Computed values

crystal; functional; remark; ΔG_ads (harmonic approximation, 200 °C, 10 Pa) [eV]; ΔG_ads (harmonic approximation, 300 °C, 10 Pa) [eV]; ΔG_ads (harmonic approximation, 400 °C, 10 Pa) [eV]
Al(CH3CH(CH2)CH3)Cl2 adsorbed on Al/Ni-terminated NiAl(110); optB88-vdW//rev-vdW-DF2; the same calculation in rev-vdW-DF2 missed its lab check on binding energies; -0.48; -0.19; 0.09
AlFI2 adsorbed on Al-terminated Al3Ti(110); rev-vdW-DF2; this method missed its lab check on binding energies; -1.02; -0.75; -0.48